compound; symmetry; system; theory; remark; result
Sc6RuBi2; P-62m, #189; -; r2SCAN; -; net spin moment (with spin-orbit coupling) 0.66 μB per formula unit
Hf3SnB; Cmcm, #63; Mössbauer hyperfine parameters of 119Sn; r2SCAN; -; "isomer shift against CaSnO3 or SnO2 (Sn) 1.72 mm/s; quadrupole splitting (Sn) -1.38 mm/s; field gradient Vzz (Sn) 15.6 ×10²¹ V/m²; field gradient's asymmetry (Sn) 0.63"
TlMnF4; C2/c, #15; -; r²SCAN+U; -; elastic constant (C46) -7.6 GPa
Ra2AmNbO6; Fm-3m, #225; -; r2SCAN; -; electron effective mass 3.40 m_e
Sr2Zn2Sb3; C2/m, #12; -; r²SCAN+rVV10; -; elastic constant (C46) -3.5 GPa
Mg2Cu3Al; P63/mmc; -; r2SCAN; -; formation energy -0.23 eV/atom
ordered Rb0.5Na1.5S; C2/m, #12; -; r²SCAN+rVV10; -; "electron density of states mass 0.35 m_e; effective density of conduction states at 300 K 5.2e+18 per cm³; distance to the next conduction band 1.35 eV; hole mass 3.3 m_e; hole density of states mass 9.4 m_e; effective density of valence states at 300 K 7.2e+20 per cm³"
Hf2RhAu; C2/m; -; r2SCAN; -; "shear modulus 51.2 GPa; Young's modulus 139 GPa; Poisson ratio 0.36; density 14.5 g/cm³; hydrostatic bulk modulus 160 GPa; universal anisotropy index 2.1"
half-Heusler TaCoSn; -; -; r2SCAN; -; volume 17.3 Å³/atom
SrY4Si3O13; P63, #173; -; r2SCAN; -; "mean Bader basin volume (Sr) 15.2 Å³; mean Bader basin volume (Y) 12.6 Å³; mean Bader basin volume (Si) 2.7 Å³; mean Bader basin volume (O) 14.5 Å³"
cubic Mn-I boracite (Mn3B7O13I); -; -; r²SCAN+U; -; "field gradient Vzz (Mn) 9.33 ×10²¹ V/m²; field gradient's asymmetry (Mn) 0.00; quadrupole coupling size (Mn) 74.5 MHz; highest NQR line (Mn) 22.3 MHz; field gradient Vzz (I) -0.47 ×10²¹ V/m²; field gradient's asymmetry (I) 0.00"
GaGeTe; R-3m; -; r²SCAN+rVV10; -; "hole mass (in the ab plane) 0.75 m_e; hole mass (along c) 0.094 m_e"
Ca3Ir2Zn; R-3c, #167; -; r2SCAN; -; "states at Fermi level with spin-orbit coupling 0.40 per eV per atom; cohesive energy with spin-orbit coupling 3.76 eV/atom"
C24H30F8N2O6; P-1; -; r²SCAN+rVV10; -; "mean Bader charge (C) 0.49 e; mean Bader charge (H) 0.10 e; mean Bader charge (O) -1.13 e; mean Bader charge (N) -1.26 e; mean Bader charge (F) -0.69 e"
YPd2B2C; I4/mmm, #139; -; r2SCAN; metallic, and in good metals electrons carry most of the heat; "electronic thermal conductivity by Wiedemann Franz at 300 K (PBEsol) 14 W/(m K); bulk over shear modulus 2.80; longitudinal sound speed 6.08 km/s; transverse sound speed 2.99 km/s; mean sound speed 3.36 km/s; Debye temperature 429 K; minimum lattice thermal conductivity 1.2 W/(m K)"
EuAl; Pmmn, #59; -; r2SCAN; -; "elastic constant (C11) 80.0 GPa; elastic constant (C12) 16.6 GPa; elastic constant (C13) 22.2 GPa; elastic constant (C22) 70.0 GPa; elastic constant (C23) 19.1 GPa; elastic constant (C33) 84.5 GPa"
Hf2NbRh5; Pbam; -; r2SCAN; -; "quadrupole coupling size (Nb) 41.1 MHz; highest NQR line (Nb) 6.64 MHz"
CsLiVCl6; P312, #149; -; r²SCAN+U+rVV10; -; volume 29.4 Å³/atom
Ca3ZnGa; Cmcm; -; r2SCAN; -; "reflectance (450 nm) 48 %; reflectance (550 nm) 60 %; reflectance (633 nm) 68 %; reflectance (650 nm) 69 %"
Ti2WPd; P4/mmm, #123; -; r2SCAN; -; "mean Bader charge (Ti) 1.29 e; mean Bader charge (W) -1.13 e; mean Bader charge (Pd) -1.45 e"
Ba2LaAg5Se6; C2/m, #12; -; r²SCAN + SOC; -; "valence spin splitting 0.00 meV; valence spin splitting coefficient α 0.00 eV Å; conduction spin splitting 0.00 meV; conduction spin splitting coefficient α 0.00 eV Å"
eta-carbide Mo4Ni2C; -; -; r2SCAN; -; states at the Fermi level 0.66 per eV per atom
ThAgSn; P63/mmc, #194; -; r2SCAN; -; "electrons per atom (filled shells, Th 6d) 3.0; band centre from the Fermi level (filled shells, Th 6d) -2.27 eV; electrons per atom (filled shells, Th 5f) 0.4; band centre from the Fermi level (filled shells, Th 5f) -1.71 eV; electrons per atom (filled shells, Ag 4d) 9.7; band centre from the Fermi level (filled shells, Ag 4d) -5.47 eV"
Tl2Mg(CO3)2; R-3, #148; -; r²SCAN+rVV10; -; "electrons per atom (filled shells, Tl 6s) 1.7; band centre from the valence band top (filled shells, Tl 6s) -3.31 eV; electrons per atom (filled shells, Tl 6p) 0.7; band centre from the valence band top (filled shells, Tl 6p) -3.37 eV; electrons per atom (filled shells, C 2p) 1.4; band centre from the valence band top (filled shells, C 2p) -6.68 eV"